crystal & theory & remark & result & measured \\
\hline
CaS (100) (Fm-3m)/ZnSnAs₂ (100) (I-42d) interface & r2SCAN+rVV10 with HSE06 band edges & - & valence offset (film less substrate) -2.23 eV; conduction offset (film less substrate) 0.527 eV & - \\
Pb on ZnSe(110) & r2SCAN with HSE06 band edges & this method failed a lab check: a barrier's change between two contacts on one III–V crystal; this method failed a lab check: a barrier's change between two nitrides or other such compounds on Si or Ge & electron barrier 0.902 eV; hole barrier 1.39 eV & Pb on ZnSe: Schottky barrier for electrons 1.15 eV (300 K, n-type; average where reported values spread) \\
vertical ZrSe₂/TeO₂ heterostructure of monolayers & r2SCAN+rVV10 & - & binding energy 14.2 meV/Å²; spacing 3.10 Å; interface dipole 0.0910 eV & - \\
P4/nmm LaOBr(001) on Pnma CsPbBr3(010) & r2SCAN+rVV10 & - & work of separation 0.273 J/m²; shortest distance across 3.15 Å; interface dipole -0.244 eV & - \\
GaAs₁₋ₓSbₓ (x = 0.6875)/AlAs, (001) orientation, at the in-plane lattice constant of In₀.₂₄Ga₀.₇₆As & HSE06 + SOC & - & electron barrier from the first layer into the second -0.161 eV; hole barrier from the first layer into the second 1.28 eV; calculated first layer's gap 0.729 eV; calculated second layer's gap 1.85 eV & - \\
LaAlO₃ (10-14) (R-3c)/AlP (110) (F-43m) interface & r2SCAN+rVV10 with HSE06 band edges & - & valence offset (film less substrate) -3.17 eV; conduction offset (film less substrate) -0.188 eV & - \\
CdCl₂ (0001) (R-3m)/Ba₅Ta₄O₁₅ (0001) (P-3m1) interface & r2SCAN+rVV10 with HSE06 band edges & - & valence offset (film less substrate) -2.82 eV; conduction offset (film less substrate) -2.31 eV & - \\
CsF (100) (Fm-3m)/BaTiO₃ (100) (Amm2) interface & r2SCAN+rVV10 with HSE06 band edges & - & valence offset (film less substrate) -2.04 eV; conduction offset (film less substrate) 1.79 eV & - \\
CaF₂ (110) (Fm-3m)/GaP (110) (F-43m) interface & r2SCAN+rVV10 with HSE06 band edges & - & valence offset (film less substrate) -5.72 eV; conduction offset (film less substrate) 1.56 eV & - \\
TiSe₂/ML InSe junction & r2SCAN+rVV10 with HSE06 band edges & this method failed a lab check: a barrier's change between two contacts, against spectra & electron barrier 1.32 eV; hole barrier 1.10 eV & - \\
ZnF₂ (100) (P4₂/mnm)/CaTe (100) (Fm-3m), coincidence cell 2 & r2SCAN+rVV10 & - & work of separation 0.718 J/m²; shortest distance across 2.16 Å; interface dipole 1.75 eV & - \\
BiOCl (001) (P4/nmm)/LaAlO₃ (01-12) (R-3c) & r2SCAN+rVV10 & - & shortest distance across 3.13 Å & - \\
Fm-3m KF(100) on R-3m RbTbS2(10-14) & r2SCAN+rVV10 with HSE06 band edges & 4f levels left out & valence offset (film less substrate) -4.23 eV; conduction offset (film less substrate) 1.05 eV & - \\
Ir (110) (Fm-3m)/YSi₂ (10-10) (P6/mmm), coincidence cell 2 & r2SCAN+rVV10 & - & work of separation 4.98 J/m²; shortest distance across 2.33 Å; contact potential 0.461 eV & - \\
P-4m2 InGaAs2(112) [zincblende (110)] on R-3m RbDyO2(0001) & r2SCAN+rVV10 & - & work of separation 0.261 J/m²; shortest distance across 3.58 Å; interface dipole 2.57 eV & - \\
PbSe (110) (Fm-3m)/GeTe (11-20) (R3m) interface, coincidence cell 2 & r2SCAN+rVV10 with HSE06 band edges & - & valence offset (film less substrate) -0.289 eV; conduction offset (film less substrate) -0.684 eV & - \\